compound	space group	method	result
Pd3CuAu2	Cmmm	DFT-r2SCAN	optical absorption per unit volume of a small spherical particle in water between 400 and 700 nm 20 μm²/μm³; optical absorption per unit volume of a small spherical particle in water between 700 and 1350 nm 4.8 μm²/μm³
Ca3Pt8Au	R3m	DFT-r2SCAN	unscreened free-carrier plasma energy ħω_p 4.19 eV; lowest principal unscreened plasma frequency 4.04 eV; negative of the ratio of the real to the imaginary part of the permittivity at 633 nm 0.32; solar absorptance of an opaque sample 37 %; visible light transmittance of a 10 nm film 25 %; width of the photon-energy range with hyperbolic dispersion 0.00 eV
Li2UBr6	C2/m	r2SCAN+U	magnetisation μ0M 0.086 T
Sr3Cu2O4F2	I4/mmm	DFT-r2SCAN	formation energy per atom -2.54 eV/atom
Y2MgIr2	Immm	DFT-r2SCAN	DOS(EF) 0.46 per eV per atom
Ba2RhPd3In4	P-4m2	DFT-r2SCAN	DOS(EF) 0.67 per eV per atom
LiBiSe2	R-3m	r2SCAN with spin–orbit coupling	valence-band spin splitting 0.00 meV; α (VB spin splitting) 0.00 eV Å; conduction band spin-splitting energy 0.00 meV; coefficient α of the linear-in-k spin splitting in the conduction band 0.00 eV Å
Tl3Bi2PuTe6	C2/m	r2SCAN+rVV10 shifted to the HSE06 gap	refractive index at 589 nm at 50° to the c axis 5.09; principal refractive index at 589 nm (32° from b) 5.35; index of refraction at 589 nm along a principal axis tilted 22° from a 5.42
NaCdZnF6	P42nm	DFT-r2SCAN	formation energy per atom -2.34 eV/atom
Y6Ru5Cu	Immm	DFT-r2SCAN	reflectance at 450 nm 39 %; reflectance at 550 nm 46 %; reflectance at 633 nm 54 %; reflectance at 650 nm 56 %
C14H8O2N2Br2	P-1	r2SCAN+rVV10	m*h (10° off [1−10]) 0.79 m_e; m*h (15° off [110]) 1.2 m_e; valence-band hole effective mass at an angle of 11° to the reciprocal axis c* 5.7 m_e
V2CS	R-3m	DFT-r2SCAN	largest spin magnetic moment in an atom-centered sphere 0.74 μ_B
Fe2Al	Cmcm	DFT-r2SCAN	atomic volume 12.4 Å³/atom
Ba3BiTe2O9	P-3m1	DFT-r2SCAN	visible light transmittance of a 10 nm film 79 %; width of the photon-energy range with hyperbolic dispersion 0.00 eV; ⟨ε2^inter⟩ (800–2500 nm) 1.1
Ba2MgZn3Ge4	P-4m2	DFT-r2SCAN	stiffness matrix element C11 98.6 GPa; stiffness matrix element C12 39.5 GPa; stiffness matrix element C13 35.6 GPa; stiffness matrix element C33 100 GPa; stiffness matrix element C44 50.5 GPa; stiffness matrix element C66 39.9 GPa
K3Zn2MnF9	P4/mmm	r2SCAN+U	electric field gradient Vzz at Zn -1.70 ×10²¹ V/m²; Zn-site field-gradient asymmetry parameter 0.00; magnitude of e²qQ/h at the Zn site 5.01 MHz; highest ν_NQR(Zn) 1.50 MHz; electric field gradient Vzz at Mn 2.91 ×10²¹ V/m²; Mn-site field-gradient asymmetry parameter 0.00